Within r2SCAN, Sc3SbO6 (space group R-3) is found to have a magnetic moment of 0.0 μB/atom. Within RPBE, the (01-12) facet of Ti8C5 (space group R-3m, rhombohedral) is found to have an adsorption energy of H by RPBE of -1.04 eV. A calcium dopant on an indium site in CuAu-ordered In0.5Ga0.5P (space group P-4m2, tetragonal) was studied in the study of a defect (r2SCAN, against HSE06's band edges, with one trapped carrier's self-interaction removed), where its defect's formation energy in mid-gap, under the growth that favours it equals 1.81 eV. The (01-11) surface of CaGaGeH (space group P3m1) was studied in r2SCAN (remark: may be polar), where its surface energy equals 1.0 J/m2. Pd32B (space group Pm-3m, cubic) (spin-restricted) was studied in r2SCAN, where its formation energy equals 0.0 eV/atom. CdCr2SeS3 (space group Imm2, orthorhombic) was studied in r2SCAN+rVV10, where its density equals 4.66 g/cm³, its energy above competing phases equals 7 meV/atom and its cohesive energy equals 3.93 eV/atom. Within r2SCAN+U+rVV10, SrMn2F6 (space group P-31m, trigonal) is found to have a volume of 15 Å³/atom. The (121) facet of NiPd3S4 (space group P4_2/m, tetragonal) (spin-restricted) was studied in r2SCAN, where its surface energy equals 0.9 J/m2. Within r2SCAN, the (010) facet of Na3AlAs2 (space group Ibam, orthorhombic) (remark: on (010), C next to Na, H to As and Na) is found to have a barrier to splitting gaseous CH4 in r2SCAN of 1.762 eV, a barrier to splitting adsorbed CH4 in r2SCAN of 1.88 eV and a transition-state energy for splitting CH4 in r2SCAN of 1.76 eV. Sc6Co5 (space group I4/mmm) was studied in PBEsol, where its volume equals 16 Å³/atom. The (110) surface of La3TiO (space group Pm-3m) was studied in r2SCAN+rVV10, where its surface energy equals 1.2 J/m2. The (110) facet of Li2InBi (space group Fm-3m, cubic) was studied in r2SCAN+rVV10, where its surface energy equals 0.5 J/m2.